Calculations on oxygen vacancy near the Al$_{2}$O$_{3}$/Ge(001) interface (0.4 Å into the amorphous Al2O3 from interface 1, the upper (001) face of Ge against Al2O3, total charge +1, reaction: H in the O vacancy → the vacancy + H on a nearby anion) with HSE06 (remark: one path at one site in one model; an end point may not be fully relaxed; may include a change elsewhere in the stack; more than one step, with one saddle converged; not checked against measurements) yield an activation energy of the forward reaction of 1.40 eV.

With r2SCAN+rVV10, we obtain for the reaction Al-N + NH3 → Al-NH2 + H-N of one molecule with one Al-N bond in AlN in the amorphous state (at one 1.86 Å bond picked for a low product, with the attacked Al bonded to 4 N, and the leaving N to 4 Al at angles of 94°, 101° and 139° to the bond) (remark: not checked against measurements; a learned potential made the glass; other bonds change too; the search is unsure in glasses with a metal; includes a lasting rearrangement of the glass) an energy of the pre-reaction complex relative to the gas-phase molecule and the bare glass of 0.61 eV.